First-principles data

1. step CH<sub>3</sub>OH* → CH<sub>3</sub>O* + H* on COD-precovered Ru(0001) (1.3 COD/nm²), 1.59 nm² cell, cod: 1,5-cyclooctadiene: RPBE//rev-vdW-DF2 activation energy from the adsorbed reactant 0.72 eV, E<sub>a</sub> of the reverse step, with the products adsorbed apart as the reference 1.11 eV
2. bond scission of adsorbed CHCF<sub>2</sub> that gives CCF<sub>2</sub>* and H* on rhodium (100): optB88-vdW//rev-vdW-DF2 (remark: the same calculation in rev-vdW-DF2 missed its lab check) activation energy from the adsorbed reactant 0.49 eV
3. reaction Ir(C2H4)2(Cp)* → Ir(C2H4)2* + (Cp)* on Ir(111) precovered with 1.9 (Cp) per nm², cell cross-section 1.61 nm^2: optB88-vdW//rev-vdW-DF2 (remark: the same calculation in rev-vdW-DF2 missed its lab check on clean surfaces' barriers; the layer has a lower arrangement that the search missed; the path may rise further; only an estimate, as no saddle converged) activation energy from the adsorbed reactant 0.97 eV
4. the reaction SiH(CH3)3* → SiH(CH3)2* + CH3* on Mo(110) precovered with 5.3 I per nm², 1.12 nm² cell: RPBE//rev-vdW-DF2 (remark: the barrier may be too high, as the path starts above the reactants' lowest state; the layer rearranges into a higher form than its reference, and a lower one may exist; only an estimate, as no saddle converged; the reactant is unbound in this method, so this means little) activation energy from the adsorbed reactant 2.45 eV